First-principles data

1. Sc$_{2}$Mg$_{3}$Ru intermetallic (P4/mmm, No. 123): PBEsol electron–phonon coupling constant times mean square phonon energy 117 meV², logarithmic average phonon frequency ω$_{log}$ 19.6 meV
2. BeYb$_{2}$Si$_{2}$O$_{7}$ (P$\bar{4}$2$_{1}$m, No. 113): r2SCAN calculated band-gap energy 0.06 eV
3. beryllium titanium fluoride (BeTiF$_{6}$) (Fm$\bar{3}$m, No. 225): r²SCAN, of the electrons alone, at long wavelengths real part of the refractive index 1.570, optical anisotropy Δn 0.000
4. rubidium palladium selenide (Rb$_{2}$PdSe$_{2}$) (Immm, No. 71): r²SCAN+rVV10 electron Fröhlich coupling constant α 1.77, large electron polaron binding energy 28.4 meV, average energy of the polar LO modes 16 meV, static dielectric constant ε$_{0}$ in the Fröhlich polaron model 8.6